DFT results

| formula | symmetry | functional | result |
|---|---|---|---|
| BiThNSe₂ | P4/nmm, #129 | r2SCAN+rVV10 | minimum Th–N interatomic distance 2.35 Å; minimum Bi–Se interatomic distance 2.64 Å |
| Tl₂Ra₂Ca₂Cu₃O₁₀ | Imm2, #44 | r2SCAN+U | minimum Cu–O interatomic distance 1.94 Å; minimum Tl–O interatomic distance 1.99 Å; minimum Ca–O interatomic distance 2.47 Å; minimum Ra–O interatomic distance 2.80 Å |
| Y6CuAu5 | Cmmm | r²SCAN | minimum Y–Au interatomic distance 3.01 Å; minimum Y–Cu interatomic distance 3.07 Å |
| Cs3Tl3CdCl8 | R-3m | r2SCAN+rVV10 | minimum Cd–Cl interatomic distance 2.67 Å; minimum Tl–Cl interatomic distance 3.18 Å; minimum Cs–Cl interatomic distance 3.37 Å |
| HfCuBi | I4/mmm, #139 | r2SCAN+rVV10 | shortest Cu–Cu bond length 2.53 Å; minimum Hf–Cu interatomic distance 2.76 Å; shortest Bi–Bi bond length 3.16 Å |
| Zr₃Se₄ | C2/m, #12 | r²SCAN | minimum Zr–Se interatomic distance 2.68 Å |
| CuPaBO₅ | C2/c, #15 | r²SCAN | minimum B–O interatomic distance 1.48 Å; minimum Cu–O interatomic distance 1.93 Å; minimum Pa–O interatomic distance 2.06 Å |
| Li₄CuOsO₆ | C2, #5 | r2SCAN+U | minimum Os–O interatomic distance 1.87 Å; minimum Cu–O interatomic distance 1.97 Å; minimum Li–O interatomic distance 2.00 Å |
| Ni8RuS8 | Fm-3m | r²SCAN | minimum Ni–S interatomic distance 2.13 Å; minimum Ru–S interatomic distance 2.39 Å |
| Ba₂ReO₃N | Cmcm, #63 | r²SCAN | minimum Re–N interatomic distance 1.87 Å; minimum Re–O interatomic distance 2.08 Å; minimum Ba–O interatomic distance 2.73 Å |
| Mg₄Pt₂Ga₃ | C2/m, #12 | r²SCAN | minimum Pt–Ga interatomic distance 2.58 Å; minimum Mg–Pt interatomic distance 2.68 Å |
| Ca₃Rh₈B₆ | Fmmm, #69 | r²SCAN | minimum Rh–B interatomic distance 2.11 Å; minimum Ca–B interatomic distance 2.94 Å; shortest Ca–Ca bond length 3.10 Å |
| Ra₂ZrTiO₆ | Fm3̄m, #225 | r²SCAN | minimum Ti–O interatomic distance 2.01 Å; minimum Zr–O interatomic distance 2.13 Å; minimum Ra–O interatomic distance 2.93 Å |
| TiFeGe | Amm2, #38 | r²SCAN | minimum Fe–Ge interatomic distance 2.39 Å; minimum Ti–Ge interatomic distance 2.62 Å |
| Cs5Ce2Cl12 | C2/m | r2SCAN+U | minimum Ce–Cl interatomic distance 2.75 Å; minimum Cs–Cl interatomic distance 3.35 Å |
| LaAu₃Al₂ | Cmcm, #63 | r²SCAN | minimum Au–Al interatomic distance 2.51 Å; minimum La–Au interatomic distance 3.22 Å |
| In | P63/mmc | r²SCAN | shortest In–In bond length 3.32 Å |
| Y₂CuSb₄ | P4̄m2, #115 | r2SCAN+rVV10 | minimum Cu–Sb interatomic distance 2.53 Å; shortest Sb–Sb bond length 3.04 Å; minimum Y–Cu interatomic distance 3.10 Å |
| HfWCr₄ | F4̄3m, #216 | r²SCAN | shortest Cr–Cr bond length 2.43 Å; minimum Hf–Cr interatomic distance 2.86 Å; minimum W–Cr interatomic distance 2.86 Å |
| La6IrIn3 | Pnnm | r²SCAN | minimum La–Ir interatomic distance 2.78 Å; minimum La–In interatomic distance 3.13 Å |
| RaBi₆O₄(PO₄)₄ | P1̄, #2 | r²SCAN | minimum P–O interatomic distance 1.53 Å; minimum Bi–O interatomic distance 2.14 Å; minimum Ra–O interatomic distance 2.75 Å |
| TlAlThS₄ | P2₁/m, #11 | r2SCAN+rVV10 | minimum Al–S interatomic distance 2.21 Å; minimum Th–S interatomic distance 2.79 Å; minimum Tl–S interatomic distance 3.12 Å |
| Sr3Ga2Sn2 | Immm | r²SCAN | shortest Ga–Ga bond length 2.42 Å; minimum Ga–Sn interatomic distance 2.71 Å; minimum Sr–Ga interatomic distance 3.41 Å |
| Fe2Sn13 | P-1 | r²SCAN | minimum Fe–Sn interatomic distance 2.46 Å; shortest Sn–Sn bond length 2.89 Å |